r²SCAN+rVV10 gives SiO2(110) [I-42d] with a SrZnF4(112) overlayer a shortest distance across the interface of 1.62 Å.